First-principles data

According to MS2, SnAuPd<sub>4</sub>Cu<sub>2</sub> in No. 38 (remark: doubtful: it includes the strain energy of another functional's geometry) has an energy of mixing from Cu6AuSn and Pd6AuSn in the P-6m2 structure of -82.56 meV/atom.